## a-InGaZnO₄ (low density, 5.24 g/cc), O atom (bonded to 1 In and 3 Zn; to 1 In and 2 Zn without the defect; 3.33 Å from the defect) at an O vacancy holding two H (charge +2; as one H on metal and a hydroxyl; the missing O was bonded to 2 In and 2 Zn; nearest metals Zn at 1.9 Å, Zn at 2.0 Å, In at 2.3 Å, In at 2.7 Å and Ga at 3.5 Å)
r2SCAN results
remark: such values missed their lab check; a learned potential made the glass
¹⁷O C_Q: 2.12 MHz
EFG asymmetry parameter η: 0.74